Task: estimate the r2SCAN+rVV10 result for the band of the O-H stretch of weakly hydrogen-bonded OH bonded to Si (the lower in wavenumber of 2 such; 2 modes per cell) at the reacting site before the step O-H* + SiMe2(NMe2)2 → O-SiMe(NMe2)2* + CH4 on α-cristobalite SiO2(101) with 4.9 single silanols per nm² (1.6 nm² cell).
Answer: bond length averaged over the stretching bonds 0.968 Å, Cartesian spring constant between the bonded atoms along the internuclear axis 47.1 eV/Å² and hydrogen-bonding distance r(H···O) 2.30 Å

Task: estimate the rev-vdW-DF2 result for the band of the symmetric C-H stretch of CH2 bonded to C and Ru (2 modes per cell) at the reacting site after the step Ru(dmbd)(CO)3 → Ru(dmbd)(CO)2* + CO (dmbd = 2,3-dimethylbutadiene) on NH₂/NH-terminated β-Si₃N₄(0001) (6.0 NH₂ nm⁻², 6.0 NH nm⁻²) (1.5 nm² supercell) (remark: the product may have lower forms).
Answer: bond length averaged over the stretching bonds 1.095 Å

Q: What does PBEsol give for the band of the C-H stretch of CH bonded to two C and Ru (4 modes per cell) at the reacting site after the step O-H* + Ru(EtCp)2 → O-Ru(EtCp)* + EtCpH on hydroxylated α-Al2O3(0001), with 15.3 bridging OH per nm² (1.4 nm² cell) (remark: the product may have lower forms)?
A: The bond length averaged over the stretching bonds is 1.093 Å.